DFT (PBEsol) run on delta-TiCu (P4/mmm) finished: bulk modulus = 137 GPa
r2SCAN meta-GGA run on ZrFe4Si2 (P42/mnm), (001) surface, 3.7 Å film finished: density of states within about 0.2 eV of the Fermi level = 0.625 states/eV per atom, spin polarisation near the Fermi level = -91.32 %, largest spin moment on one atom = 3.071 μB
vdW-DF3-opt1 run on (1 0 0) Sc2BaAs2 surface (I4/mmm), 8.8 Å slab (remark: doubtful: it includes the strain energy of another functional's geometry) finished: surface energy = 1.14 J/m²
DFT-LDA run on (11-20) Hf2AsP surface (R3m), 10.9 Å slab (remark: doubtful: it includes the strain energy of another functional's geometry) finished: surface energy = 2.06 J/m²
r2SCAN meta-GGA run on La2NBi (P4/nmm), (100) surface, 11.9 Å film finished: ionization potential = 2.85 eV
optB88-vdW run on Mo2WTiSi8 (P4/mmm) finished: density of states within about 0.4 eV of the Fermi level = 0.232 states/eV per atom
r2SCAN+SOC run on Ru2Ni3PtAl6 (P4/mmm), Ag substituting for Ru, 1 in 8 finished: density of states within about 0.4 eV of the Fermi level = 0.364 states/eV per atom
r2SCAN meta-GGA run on VBa2S4 (I4/mmm), Fe-for-vanadium substitution, on 1 of 5 sublattice sites finished: density of states within about 0.4 eV of the Fermi level = 0.348 states/eV per atom, spin polarisation near the Fermi level = 61.12 %, net spin moment of the cell = 7.879 μB, largest spin moment on one atom = 3.737 μB
DFT (PBEsol) run on Rh5La2B4 (Fmmm), Au-for-Rh substitution (site 1 of 3), on 1 of 15 sublattice sites finished: density of states within about 0.4 eV of the Fermi level = 0.404 states/eV per atom
rVV10 run on TlOCl (Pmmn), 2D sheet, 1 layer thick finished: cleavage energy = 0.27 J/m²
BLYP run on Al7La6 (R-3m) finished: density of states within about 0.4 eV of the Fermi level = 0.735 states/eV per atom
DFT (PBEsol) run on PtW (Pmma) finished: volume = 15.0 Å³ per atom
MACE-MPA-0 (machine-learned potential) run on Au2Mn21C6 (R3m), dopants on mutually distant sites finished: interaction energy of the pair (negative for attraction) = -0.943 eV
MACE-MPA-0 (machine-learned potential) run on Mn4TiTe4 (I4/m) finished: shear modulus (Hill average) = 23.05 GPa, Young's modulus (Hill average) = 58.46 GPa, elastic constant C11 = 60.88 GPa, elastic constant C12 = 40.98 GPa, elastic constant C13 = 23.01 GPa, elastic constant C33 = 82.58 GPa
HISS+SOC run on (1 1 1) Cs2GeBr6 surface (Fm-3m), 12.3 Å slab finished: ionization potential = 7.16 eV
DFT-LDA run on NiCu2Al (R3m), (11-20) surface, 6.5 Å film finished: density of states within about 0.2 eV of the Fermi level = 0.585 states/eV per atom